{"compound": "stannous sulfate", "space_group": "Pnma", "system": "scheme: MBD-FI, parts: layers", "method": "HSE06 without dispersion (on r²SCAN+rVV10's structures)", "exfoliation energy in HSE06 without a dispersion term [meV/Å²]": 15.9}